Computed values

Task: estimate the PBEsol result for the Ag2Au8Cr (001) surface (P-1, no. 2) (15.1 Å thick) (remark: not the ground state).
Answer: workfunction 4.94 eV

Q: What does PBEsol give for Ca2Ge3Pd4Sc (P-4m2, no. 115)?
A: The density of states within about 0.4 eV of the Fermi energy is 0.584 states/eV per atom.

Task: estimate the r2SCAN-L result for the RhTi2 (001) surface (I4/mmm, no. 139) (4.8 Å thick).
Answer: theoretical band gap Eg 0.00 eV
Measurements on bulk RhTi2 (phase not stated) find a band gap of 0 eV (a metal, no gap).

Q: What does WC give for N4Sc2SnZn (Pm, no. 6) (remark: doubtful: it includes the strain energy of another functional's geometry)?
A: The ΔEf is -0.87 eV atom⁻¹.

Task: estimate the PBEsol result for NbRuCo (P63/mmc).
Answer: incompressibility 270 GPa

Q: What does PBEsol give for the AuCuIn (001) surface (I4/mmm, no. 139) (6.8 Å thick)?
A: The workfunction is 4.32 eV.

Q: What does HSE03 give for Ni3Sb (Pm-3m, no. 221)?
A: The theoretical band gap Eg is 0.00 eV.

Q: What does r2SCAN+D4 give for a neutral Ga vacancy (site 1 of 5) in In3Ga5TeSe7 (P3m1) (48-atom cell, from the pure elements)?
A: The defect formation energy is 3.17 eV.

Q: What does HSE06 give for the CoHf5Ru4 (101) surface (P4/mmm, no. 123) (9.4 Å thick) (remark: doubtful: it includes the strain energy of another functional's geometry)?
A: The γ_surf is 2.76 J m-2.

Task: estimate the r2SCAN result for a Hf-for-Ti substitution (Hf_{Ti}) (site 2 of 2) in gamma-O5Ti3 (1/12 substitution).
Answer: density of states within about 0.4 eV of the Fermi energy 0.597 states/eV per atom

Q: What does rVV10 give for an isolated sheet of NbS8SnTi2 (C2, no. 5) (3 monolayers)?
A: The density of states within about 0.2 eV of the Fermi energy is 0.284 states/eV per atom.

Task: estimate the r2SCAN result for a neutral Ge-site vacancy (V_{Ge}) (site 1 of 7) in C3Ge7Sn2 (Cm, no. 8) (supercell of 48 atoms).
Answer: density of states within about 0.4 eV of the Fermi energy 0.157 states/eV per atom